According to WC, tantalum monoboride (TaB) (No. 63) (+0.8% biaxial strain in the (001) plane) has a DOS near E_F (about ±0.2 eV) of 0.222 states/eV per atom and a mean Fermi velocity ⟨v_F⟩ of 6.395 10⁵ m/s.
According to DFT-r2SCAN, B1 zinc selenide (+3% biaxial strain in the (001) plane) has a DOS near E_F (about ±0.2 eV) of 0.281 states/eV per atom, a mean Fermi velocity ⟨v_F⟩ of 3.979 10⁵ m/s, a strain energy per atom of 12.54 meV atom⁻¹ and an average in-plane stress (tensile positive) of 3.305 GPa.
According to DFT-HSE06, C₃HfNbTa (No. 156) (+1.2% biaxial strain in the (11-20) plane) has a DOS near E_F (about ±0.2 eV) of 0.224 states/eV per atom.
At the BEEF-vdW level, Ga₂Na₅ (No. 166) (on the lattice of Na5Sn2) shows a DOS near E_F (about ±0.2 eV) of 0.548 states/eV per atom.
According to DFT-r2SCAN, BiMo₃ (No. 223) (remark: doubtful) has a DOS near E_F (about ±0.2 eV) of 0.748 states/eV per atom.
At the DFT-HSE06 level, AsGa₄N₃ (No. 156) (+3% biaxial strain in the (10-10) plane, other dimensions held) shows a DOS near E_F (about ±0.2 eV) of 0.079 states/eV per atom.
At the PBEsol+SOC level, InNi₆Sb (No. 187) shows a DOS near E_F (about ±0.2 eV) of 0.693 states/eV per atom.
According to r2SCAN+rVV10, MoAs2 (C2/m) (at 20 GPa) has a DOS near E_F (about ±0.2 eV) of 0.247 states/eV per atom.
According to WC, Nb4WMo3 (P4/mmm) has a DOS near E_F (about ±0.2 eV) of 0.645 states/eV per atom.
According to DFT-r2SCAN, GeNbSiV (No. 25) (on the lattice of TiNbSiGe) has a DOS near E_F (about ±0.2 eV) of 0.650 states/eV per atom, a mean Fermi velocity ⟨v_F⟩ of 4.701 10⁵ m/s, a Drude plasma energy ħω_p averaged over directions of 5.285 eV and a directionally averaged resistivity–mean free path product of 9.502 10⁻¹⁶ Ω m².
According to DFT-r2SCAN, FeNiPt₂ (No. 123) (-1.5% uniaxial strain along [001]) has a DOS near E_F (about ±0.2 eV) of 0.574 states/eV per atom, a mean Fermi velocity ⟨v_F⟩ of 4.357 10⁵ m/s, a spin polarisation in the vicinity of the Fermi level of -55.05 %, a maximum local spin moment of 3.492 μ_B, a strain energy per atom of 1.677 meV atom⁻¹ and a uniaxial normal stress (compression negative) of -2.767 GPa.
At the OFR2 level, MnNi7 (Fm-3m) shows a DOS near E_F (about ±0.2 eV) of 1.056 states/eV per atom, a spin polarisation in the vicinity of the Fermi level of -61.39 % and a maximum local spin moment of 3.394 μ_B.
According to DFT-HSE06, AgCaZn₂ (No. 160) has a DOS near E_F (about ±0.2 eV) of 0.410 states/eV per atom and a mean Fermi velocity ⟨v_F⟩ of 8.621 10⁵ m/s.
According to WC, Cu₃Ta (No. 221) has a DOS near E_F (about ±0.2 eV) of 1.504 states/eV per atom and a mean Fermi velocity ⟨v_F⟩ of 2.396 10⁵ m/s.
At the DFT (LDA) level, C₄NbV₃ (No. 47) shows a DOS near E_F (about ±0.2 eV) of 0.522 states/eV per atom.
At the DFT-r2SCAN level, CaGa₃ (No. 221) shows a DOS near E_F (about ±0.2 eV) of 0.379 states/eV per atom, a mean Fermi velocity ⟨v_F⟩ of 10.31 10⁵ m/s, a Drude plasma energy ħω_p averaged over directions of 7.692 eV and a directionally averaged resistivity–mean free path product of 9.297 10⁻¹⁶ Ω m².
At the DFT (LDA) level, face-centered cubic palladium (+1.2% uniaxial strain along [110]) shows a DOS near E_F (about ±0.2 eV) of 2.143 states/eV per atom, a mean Fermi velocity ⟨v_F⟩ of 3.006 10⁵ m/s, a Drude plasma energy ħω_p averaged over directions of 7.664 eV, a directionally averaged resistivity–mean free path product of 3.952 10⁻¹⁶ Ω m², a strain energy per atom of 1.036 meV atom⁻¹ and a uniaxial normal stress (compression negative) of 1.774 GPa. Experimentally, unstrained Pd (Fm-3m) has a plasma energy of 6.5 eV (crystalline, Drude fit).
According to WC, AuCuHfIn (No. 216) (on the lattice of HfPdCuIn) has a DOS near E_F (about ±0.2 eV) of 0.319 states/eV per atom and a mean Fermi velocity ⟨v_F⟩ of 7.281 10⁵ m/s.
At the vdW-DF level, HfWS2Te2 (P3m1) shows a DOS near E_F (about ±0.2 eV) of 0.313 states/eV per atom.
According to HISS, CuTaTi (No. 129) (at 3 GPa) has a DOS near E_F (about ±0.2 eV) of 0.759 states/eV per atom.
According to OFR2, CNNbTi (No. 11) has a DOS near E_F (about ±0.2 eV) of 0.328 states/eV per atom.
According to rVV10, NTiW (No. 10) (on the lattice of WMoN) has a DOS near E_F (about ±0.2 eV) of 0.643 states/eV per atom.
At the HSE12s+SOC level, Ge₂MoSi₂W (No. 8) shows a DOS near E_F (about ±0.2 eV) of 0.064 states/eV per atom.
According to HISS, Ga₂MgSrZn (No. 119) (at 3 GPa) has a DOS near E_F (about ±0.2 eV) of 0.359 states/eV per atom.
At the DFT-r2SCAN level, L21 MnPd₂Sn shows a DOS near E_F (about ±0.2 eV) of 0.377 states/eV per atom, a mean Fermi velocity ⟨v_F⟩ of 8.399 10⁵ m/s, a spin polarisation in the vicinity of the Fermi level of -9.76 % and a maximum local spin moment of 4.293 μ_B. Experiment gives MnPd2Sn (Fm-3m) an ordered moment of 4.2 μB (for Mn).
At the DFT (LDA) level, Ag₂Al (No. 15) shows a DOS near E_F (about ±0.2 eV) of 0.303 states/eV per atom.
According to v2-sregTM, Si4GeSn3 (Cmm2) (+3% biaxial strain in the (001) plane) has a DOS near E_F (about ±0.2 eV) of 0.026 states/eV per atom.
According to LDA (VWN), Ag₄CaLa (No. 44) has a DOS near E_F (about ±0.2 eV) of 0.605 states/eV per atom.
According to PBEsol+SOC, H₂PtRb (No. 63) (remark: doubtful: the k-mesh, or the interpolation on it, may be too coarse) has a DOS near E_F (about ±0.2 eV) of 0.141 states/eV per atom.
At the TPSS level, GeSiTa (No. 107) shows a DOS near E_F (about ±0.2 eV) of 0.271 states/eV per atom and a mean Fermi velocity ⟨v_F⟩ of 7.812 10⁵ m/s.
At the DFT (LDA) level, AgNiSn (P4/nmm) shows a DOS near E_F (about ±0.2 eV) of 0.594 states/eV per atom.
At the DFT-HSE06 level, Cu₆SnW (No. 123) shows a DOS near E_F (about ±0.2 eV) of 0.251 states/eV per atom.